{"formula": "scandium sesquiselenide", "sg": "Fddd", "case": "(001) surface plane, 22.8 Å slab", "xc": "r²SCAN+D3(BJ)", "electron affinity [eV]": 4.35}
{"formula": "Ta3MoSi2", "sg": "Fmm2", "case": "(110) surface plane, 8.7 Å slab", "xc": "GGA-PBEsol", "work function [eV]": 4.13}
{"formula": "Sr3Ga2O6", "sg": "I4/mmm", "xc": "GGA-PBEsol", "computed smallest direct gap [eV]": 1.974}
{"formula": "Ba2SrIn2As4", "sg": "P-1", "xc": "r2SCAN meta-GGA", "computed widest gap near the Fermi level [eV]": 0.492, "computed gap between filled and empty levels [eV]": 0.492}
{"formula": "Ca2WO5", "sg": "C2", "xc": "r2SCAN meta-GGA", "energy of formation [eV per atom]": -2.94}
{"formula": "CuAu-I-type PtMn", "case": "Pt-site Al (AlPt), sublattice concentration 1/16", "xc": "GGA-PBEsol", "net spin moment of the cell [μB]": 0.000}
{"formula": "AuAg3", "sg": "Cmcm", "case": "(001) surface plane, 9.4 Å slab", "xc": "GGA-PBEsol", "work function [eV]": 4.64}
{"formula": "Cd2Zn2S3Te", "sg": "R3m", "case": "(11-20) surface plane, 6.1 Å slab", "xc": "GGA-PBEsol", "computed smallest direct gap [eV]": 1.838}
{"formula": "CuIn3As2Te2", "sg": "P-4m2", "case": "Mn substituting for Cu, 1 in 4", "xc": "GGA-PBEsol", "remark": "doubtful: the moment doesn't fit the electron count, so bands are partly filled on this k-mesh", "net spin moment of the cell [μB]": 4.75, "largest spin moment on one atom [μB]": 4.134}
{"formula": "CuMn2InSe4", "sg": "I-42m", "xc": "DFT-LDA", "computed widest gap near the Fermi level [eV]": 0.738, "computed gap between filled and empty levels [eV]": 0.738}
{"formula": "Rh2Ni3", "case": "(0001) thin film, t_film ≈ 10 Å, surface ∥ parent {111}_cubic, outermost Ni → Cu", "xc": "DFT-LDA", "density of states within about 0.2 eV of the Fermi level [states/eV per atom]": 1.339, "spin polarisation near the Fermi level [%]": -16.15, "largest spin moment on one atom [μB]": 0.707}
{"formula": "Co4PdNi", "sg": "P-6m2", "case": "(11-20) surface, 6.3 Å film", "xc": "HSE06 hybrid DFT", "density of states within about 0.2 eV of the Fermi level [states/eV per atom]": 0.262, "spin polarisation near the Fermi level [%]": -6.45, "largest spin moment on one atom [μB]": 2.207}
{"formula": "Ni6In2N", "sg": "Fm-3m", "case": "In-site Ge (GeIn), sublattice concentration 1/8", "xc": "MACE-MPA-0 (machine-learned potential)", "substitution energy [eV]": -0.18}
{"formula": "Ga3Al2P3Sb2", "sg": "Cm", "xc": "GGA-PBEsol", "computed widest gap near the Fermi level [eV]": 0.315, "computed gap between filled and empty levels [eV]": 0.315}
{"formula": "VMoF6", "sg": "R-3", "xc": "r²SCANh", "computed widest gap near the Fermi level [eV]": 1.806, "computed gap between filled and empty levels [eV]": 1.806, "largest spin moment on one atom [μB]": 1.990}
{"formula": "BaSrCd3Hg", "sg": "R3m", "xc": "PET-OMAD-S (machine-learned potential)", "energy of formation [eV per atom]": -0.35}
{"formula": "Sc3Pt2Al", "sg": "C2/m", "case": "Cd substituting for Al, 1 in 6", "xc": "r2SCAN meta-GGA", "density of states within about 0.4 eV of the Fermi level [states/eV per atom]": 0.579}
{"formula": "Sr2Pd4As3", "sg": "I-4m2", "case": "(100) surface plane, 8.5 Å slab", "xc": "HSE12s", "remark": "doubtful: it includes the strain energy of another functional's geometry", "surface energy [J/m²]": 1.02}
{"formula": "Rh2NiZn3", "sg": "P-3m1", "case": "(10-10) surface plane, 10.8 Å slab", "xc": "GGA-PBEsol", "surface energy [J/m²]": 2.20}
{"formula": "3C-aluminium nitride", "case": "Al-site Hf (HfAl), 6.25% Hf substitution", "measured": "undoped AlN (zincblende, F-43m): band gap = 5.4 eV (indirect)", "xc": "HSE06 hybrid DFT", "computed widest gap near the Fermi level [eV]": 4.389, "computed gap between filled and empty levels [eV]": 0.000}
{"formula": "WRh3", "sg": "Pmmn", "case": "(100) surface plane, 10.8 Å slab", "xc": "DFT-LDA", "density of states within about 0.2 eV of the Fermi level [states/eV per atom]": 1.073}
{"formula": "Sc5PSe4", "sg": "I4/m", "case": "(100) surface plane, 4.3 Å slab", "xc": "HSE03", "work function [eV]": 2.98}
{"formula": "TaAsO5", "sg": "P4/n", "xc": "GGA-PBEsol", "remark": "without LO-TO splitting", "top optical phonon [cm⁻¹]": 963}
{"formula": "Sr2MgAu", "sg": "P4/mmm", "xc": "TASK", "density of states within about 0.2 eV of the Fermi level [states/eV per atom]": 0.702}
{"formula": "Cu2HgGeSTe3", "sg": "Cm", "xc": "PET-MAD-S 1.6 (machine-learned potential)", "energy of formation [eV per atom]": -0.19}
{"formula": "Rh4Ag5", "sg": "I4/mmm", "xc": "GGA-PBEsol", "energy of formation [eV per atom]": 0.29}
{"formula": "SnGe4Si", "sg": "Pm", "case": "Sn-site Pb (PbSn) (next to 3 Ge and 1 Si), sublattice concentration 1/4", "xc": "r2SCAN meta-GGA", "substitution energy [eV]": 0.59}
{"formula": "Fe7Ir", "sg": "I4/mmm", "xc": "MACE-MPA-0 (machine-learned potential)", "remark": "without LO-TO splitting", "top optical phonon [cm⁻¹]": 257}
{"formula": "Sc6Ga2O", "sg": "Fm-3m", "case": "neutral Sc antisite on the Ga site (ScGa), periodic cell with 36 atoms", "xc": "r2SCAN meta-GGA", "mean outward shift of the defect site's first shell of neighbours [Å]": 0.033, "largest shift of a host atom [Å]": 0.072}
{"formula": "K2PdF3Cl", "sg": "Amm2", "case": "neutral Cl vacancy (VCl), pure-element reservoirs, 28-atom supercell", "xc": "HSE06 hybrid DFT", "remark": "doubtful: it includes the strain energy of another functional's geometry", "defect formation energy [eV]": 2.02}
{"formula": "Y5Zr3N8", "sg": "R-3m", "case": "Ta substituting for Zr, 1 in 6", "xc": "GGA-PBEsol", "substitution energy [eV]": 1.54}
{"formula": "Ca2FeO3Br", "sg": "P4/nmm", "case": "sheet, 2 layers", "xc": "r²SCAN+D3(BJ)", "remark": "not the ground state", "net moment [μB per atom]": 0.67}